First-principles data

## Sc₂N [I4₁/amd]
PET-OMAD-S (machine-learned potential) results
remark: without LO-TO splitting
highest phonon wavenumber at q = 0 (without LO–TO splitting): 468 cm-1

## Ba2AuO2I [R-3m]
BEEF-vdW results
remark: without LO-TO splitting
highest phonon wavenumber at q = 0 (without LO–TO splitting): 530 cm-1

## Sc₄ZrRu₅ [P4/mmm]
PET-OMAD-S (machine-learned potential) results
remark: without LO-TO splitting
highest phonon wavenumber at q = 0 (without LO–TO splitting): 293 cm-1

## Ba₂PdPH [P2₁/m]
PET-OMAD-S (machine-learned potential) results
remark: without LO-TO splitting
highest phonon wavenumber at q = 0 (without LO–TO splitting): 1345 cm-1

## Co₇Pt₃ [C2/m]
r2SCAN results
remark: without LO-TO splitting
highest phonon wavenumber at q = 0 (without LO–TO splitting): 246 cm-1

## Ta₅W₄ [I4/mmm]
EAM (force field) results
remark: without LO-TO splitting
highest phonon wavenumber at q = 0 (without LO–TO splitting): 179 cm-1

## RhPCl₂ [P3m1]
rVV10 results
remark: without LO-TO splitting
highest phonon wavenumber at q = 0 (without LO–TO splitting): 580 cm-1

## Rb₂OsO₄ [I4̄2m]
PBEsol results
remark: without LO-TO splitting
highest phonon wavenumber at q = 0 (without LO–TO splitting): 879 cm-1